Compound; Space group; System; Theory; Result
cubic PbPd2Mg; Fm-3m; (110) facet; r2SCAN; surface formation energy 0.80 J/m^2
La2Cu6Ti7TaO24; R-3; -; r2SCAN; formation energy per atom -2.65 eV atom⁻¹